{"formula": "non-crystalline In–Ga–Zn oxide with [In]:[Ga]:[Zn] = 1:4:1", "case": "In atom (bonded to 5 O; 3.69 Å from the defect) at an O vacancy holding two H (charge 0; as two H on metals; the missing O was bonded to 3 Ga; nearest metals Ga at 2.1 Å, Ga at 2.3 Å, Ga at 2.9 Å, Zn at 3.0 Å and Ga at 3.2 Å)", "xc": "r2SCAN meta-GGA", "remark": "such values missed their lab check, which had only other elements; a learned potential made the glass; includes a lasting rearrangement of the glass", "nuclear quadrupole interaction constant C_Q(¹¹⁵In) [MHz]": -201, "asymmetry parameter η of the electric field gradient tensor": 0.27}
{"formula": "non-crystalline In–Ga–Zn oxide with [In]:[Ga]:[Zn] = 3:1:1", "case": "Zn atom (bonded to 3 O; to 4 O without the defect; 3.44 Å from the defect) at an O vacancy holding two H (charge +2; as one H on metal and a hydroxyl; the missing O was bonded to 2 In and 1 Ga; nearest metals Ga at 1.7 Å, In at 2.3 Å, In at 2.9 Å, In at 3.3 Å and Zn at 3.4 Å)", "xc": "LAK on r2SCAN geometries", "remark": "such values missed their lab check; a learned potential made the glass; includes a lasting rearrangement of the glass", "nuclear quadrupole coupling constant C_Q of ⁶⁷Zn [MHz]": 47.2}
{"formula": "Y- and W-codoped o-HfO2 (Pca2₁), Y at 6.25% and W at 3.12% of the cation sublattice", "case": "stress-free, one quasi-random Hf29Y2WO64 cell", "xc": "HSE06 hybrid DFT", "mean static dielectric constant at fixed strain": 21.8, "clamped static relative permittivity along a (long axis)": 19.0, "strain-clamped static dielectric constant εbb": 23.9, "low-frequency dielectric constant along [001], the polar axis, at constant strain": 22.6}
{"formula": "Si–N bond cleavage in Si(NHSiH3)(NH2)2-NH2 (a silicon nitride cluster model) by OH⁻ with N(CH3)4⁺ in aqueous solution", "case": "3 further explicit waters, etchant at 1 mol/L, its parts already together, associative path", "xc": "r2SCAN-D4/SMD//B3LYP-D4", "remark": "this method missed its lab check; in ωB97M-V/SMD it lies below a neighboring minimum, so is no barrier from that side", "free energy of the hydrogen-transfer transition state TS2 with respect to the isolated reactants at 25 °C [kJ/mol]": 24.2, "TS3 free energy vs. free reactants (Si-N bond rupture, 25 °C) [kJ/mol]": 16.6}
{"formula": "4H-silicon carbide", "case": "V_Si–N_C, on the hexagonal site of C and the quasi-cubic site of Si, net spin 2 μB at charge -1 and 1 μB at charge -2", "xc": "r2SCAN meta-GGA", "remark": "from an extrapolated curve; such barriers missed their lab check, and real ones can be far lower", "classical activation energy for electron capture at charge -1, from the CC diagram [eV]": 0.17}
{"formula": "bixbyite indium(III) oxide", "sg": "Ia-3", "case": "V_In–Zn_In, on the In site with 6 O neighbours at a mean 2.18 Å and the In site with 6 O neighbours at a mean 2.19 Å, net spin 0 μB at charge -2 and 1 μB at charge -3, in a metastable form at charge -2", "xc": "r2SCAN meta-GGA", "remark": "one charge is never the lowest (negative U); a lower electronic state was found; the pair isn't bound at some charges; from an extrapolated curve; such values missed their lab check", "ΔE_rel at q = -3, initial geometry q = -2 [eV]": 3.51}
{"formula": "2H-molybdenum diselenide", "case": "Pt_i center", "xc": "r2SCAN+rVV10", "Bader charge on Pt for defect charge state q = 0 [e]": -0.19}
{"formula": "wurtzite ZnO", "sg": "P63mc", "case": "Tc on Zn's site, charge +2, spin 1/2, about Cs symmetry, nucleus: Zn with 4 O at 1.91 to 2.19 Å, 3.02 Å from the atom with the most spin", "xc": "r2SCAN on HSE06 geometries", "remark": "the ground state is unsure", "⁶⁷Zn quadrupolar coupling constant CQ [MHz]": 39.7, "net unpaired spin inside the atomic Voronoi polyhedron [electrons]": 0.010}
{"formula": "Si (silicon)", "case": "F_i–As_Si, net spin 0 μB at charge +2 and 1 μB at charge +1", "xc": "HSE06 hybrid DFT", "remark": "one charge is never the lowest (negative U); the pair isn't bound at some charges", "(2+/+) level relative to the valence band maximum [eV]": 0.70, "(2+/+) level's depth below the conduction band minimum [eV]": 0.44}
{"formula": "GaN (gallium nitride)", "case": "N_i–Sc_Ga, net spin 2 μB at charge +1 and 1 μB at charge 0", "xc": "HSE06 hybrid DFT", "generalized coordinate change ΔQ, charge states +1/0 [amu^½ Å]": 2.70, "peak atomic displacement for the +1/0 charge-state pair [Å]": 0.26}
{"formula": "amorphous Ta2O5 capacitor with TiN(001) electrodes and 5.2 excess O atoms per nm²", "case": "added C atom (bonded to 1 N at 1.39 Å and 4 Ti at 2.15 to 2.25 Å; in the electrode's outer plane) at C on O's site (in the electrode's outer plane) in a stack", "xc": "r2SCAN meta-GGA", "remark": "one small model of the interface; includes a wider rearrangement of the stack; atoms move off their sites", "ground-state Bader charge of C [e]": -0.84}
{"formula": "a-InZnO (In:Zn = 2:1)", "case": "O atom (bonded to 1 In and 2 Zn; 2.63 Å from the defect) at interstitial H (charge -1; as a hydroxyl; nearest metals Zn at 2.3 Å, Zn at 2.4 Å, Zn at 2.7 Å, In at 2.7 Å and In at 3.0 Å)", "xc": "r2SCAN meta-GGA", "remark": "such values missed their lab check; a learned potential made the glass; it may ionize in a larger cell; metals trap two of the electrons, and in HSE06 such forms are almost never as stable as charge +1; the sign means little, as η is near 1", "C_Q(¹⁷O) [MHz]": -5.45, "asymmetry parameter η of the electric field gradient tensor": 0.95}
{"formula": "indium dangling bond with two P neighbours and one O neighbour plus an added F atom, near a HfO2/InP(001) (In-terminated) interface", "case": "1.0 Å into the InP from interface 2, the lower cation-terminated (001) face of InP against HfO2", "xc": "HSE06 hybrid DFT", "remark": "one site in one model; the site was built around H, so may be tight; a lower structure may be missing; not checked against measurements", "F binding energy relative to the gas-phase atom (positive when bound, electron chemical potential at the InP CBM) [eV]": 4.35}
{"formula": "a-GaZnO (Ga:Zn = 2:1)", "case": "Ga atom (bonded to 4 O at 1.85 to 1.91 Å), defect-free, quenched sample 6", "xc": "r2SCAN meta-GGA", "remark": "such values missed their lab check; a learned potential made the glass", "⁷¹Ga quadrupolar coupling constant C_Q [MHz]": 20.7, "asymmetry parameter η of the electric field gradient tensor": 0.27}
{"formula": "HfZrO4", "sg": "Pc", "case": "Sr on Hf's site next to Sr on Hf's site, polar orthorhombic phase, Hf and Zr in alternate (001) planes, charge -1, spin 1/2, about C1 symmetry, nucleus: Hf with 7 O at 2.03 to 2.22 Å, 2.11 Å from the atom with the most spin", "xc": "r2SCAN on HSE06 geometries", "remark": "this charge is never the stable one; the isotropic part lacks core polarization", "¹⁷⁷Hf isotropic hyperfine parameter a_iso [MHz]": -22.0, "axial part (A∥ − A_iso)/2 of the ¹⁷⁷Hf hyperfine tensor [MHz]": -0.76}
{"formula": "oxidative addition reaction IrCl(CO)3 + HI → IrHClI(CO)3 in the gas phase", "xc": "transition-state theory with Eckart tunneling on ωB97M-V//ωB97X-D3(BJ)", "remark": "this method missed its lab check on rates; may be far slower at low pressure", "log10 rate constant (cm3 molecule-1 s-1, 100 °C, high-P limit)": -18.6, "log10 rate constant (cm3 molecule-1 s-1, 200 °C, high-P limit)": -17.6, "log10 rate constant (cm3 molecule-1 s-1, 300 °C, high-P limit)": -17.0, "log10 rate constant (cm3 molecule-1 s-1, 400 °C, high-P limit)": -16.5}